According to DFT-r2SCAN, RbHCl2 (space group I4/mcm) has a volume of 26.3 Å³/atom. According to SevenNet-0 (machine-learned potential), InLuCsF7 (space group Amm2) has a formation energy of -3.25 eV/atom. At the SG4 level, Ga4N2PAs (space group I-42m) shows a formation energy of -0.15 eV/atom. At the DFT (LDA) level, PdSiS3 (space group C2/m) (-0.75% uniaxial strain along [010]) shows an energy relative to the unstrained cell of 0.467 meV/atom and a uniaxial stress, positive in tension of -1.047 GPa. At the DFT-r2SCAN level, hafnium(IV) oxide (space group C2/m) shows a mean distance from the Hf site to its first shell of neighbours of 2.069 Å. According to PBEsol on HSE06 bands + spin-orbit coupling, PbBaTe2 (space group R3m) has an electron mobility at 300 K (mean over directions) of 91.78 cm²/(V s), an electron mobility at 300 K (in the basal plane) of 118.2 cm²/(V s) and an electron mobility at 300 K (along c) of 38.89 cm²/(V s). According to DD-RSH-CAM+SOC, Lu2O2Te (space group P-3m1) (+1% biaxial strain in the (10-10) plane, other dimensions held) has a computed band gap of 0.94 eV. According to DFT-PBEsol, Ta2SrBa3O9 (space group P-3m1) (-1% biaxial strain in the (0001) plane) has a lowest optical phonon at the zone centre (negative if imaginary) of -106.5 cm⁻¹, a mean electronic relative permittivity of 4.427, a long-wavelength refractive index (mean over directions) of 2.104 and a birefringence (extraordinary less ordinary index) of -0.079. According to DFT-r2SCAN, LaOH (space group F-43m) has a volume of 15.2 Å³/atom. According to MS-PBEl, PbSn2Ca3Se6 (space group C2/m) has a formation energy of -1.24 eV/atom. At the vdW-DF-cx level, Sn2Mg2Sr (space group I4/mmm) (remark: without LO-TO splitting) shows a highest zone-center phonon of 265 cm-1. At the DFT-r2SCAN level, RuSc2PbO6 (space group R3) shows a density of 6.473 g/cm³, a mean distance to the nearest neighbour of 2.062 Å, a lattice constant a of 5.479 Å, a lattice constant c of 14.63 Å and a mean distance from the Ru site to its 6 nearest neighbours of 2.030 Å. At the DFT-HSE06 level, ScZr2MgN (space group P4/mmm) shows an elastic constant C33 of 209.3 GPa, an elastic constant C44 of 93.43 GPa, a Poisson's ratio (Hill average) of 0.210, a longitudinal speed of sound in a polycrystal of 7.077 km/s, a transverse speed of sound in a polycrystal of 4.289 km/s and an elastic Debye temperature of 537.0 K. According to PET-OMat-S (machine-learned potential), ordered Hf0.25Ti0.25Zr1.5Pd (space group I4mm) has a transverse speed of sound in a polycrystal of 2.077 km/s and an elastic Debye temperature of 258.2 K. At the DFT-r2SCAN level, BaSr2Zn (space group P4mm) shows a density of states within about 0.2 eV of the Fermi level of 1.040 states/eV per atom, a Drude plasma energy (mean over directions) of 2.922 eV, a Drude plasma energy (in the basal plane) of 2.816 eV, a Drude plasma energy (along c) of 3.123 eV, a resistivity times mean free path, ρλ (mean over directions) of 23.56 10⁻¹⁶ Ω m² and a resistivity times mean free path, ρλ (in the basal plane) of 23.38 10⁻¹⁶ Ω m². According to MACE-MPA-0 (machine-learned potential), CuPt2LaSi2 (space group P-3m1) has a bulk modulus of 124 GPa.